compound	space group	method	principal component of the electric field gradient at the lanthanum site [×10²¹ V/m²]	lanthanum electric field gradient (EFG) asymmetry parameter	absolute value of the nuclear quadrupole coupling constant of lanthanum [MHz]	position of the highest-frequency peak in the lanthanum NQR spectrum [MHz]	principal component of the electric field gradient at the nickel site [×10²¹ V/m²]	nickel electric field gradient (EFG) asymmetry parameter
GaNiLa₂O₆	P2₁/c, monoclinic	r2SCAN+U	-9.62	0.27	47.9	10.2	-3.89	0.03